Within PBEsol on HSE06 geometries, the complex formed by a Zr-on-Al substitution and a Ge-on-Al substitution in alpha-aluminium oxide (charge -1, spin 1/2, about C3 symmetry, nucleus: O with 4 Al at 1.81 to 2.02 Å, 4.2 Å from the atom with the most spin, mean of 3 alike) (remark: the sign means little, as η is near 1) is found to have a quadrupole coupling eQVzz/h of ¹⁷O of 2.01 MHz.